[r²SCAN] CaMg2As2 (P-3m1), (0001) surface: γ_surf = 0.71 J/m2
[r²SCAN] DyGa3 (Pm-3m), (210) surface: γ_surf = 0.93 J/m2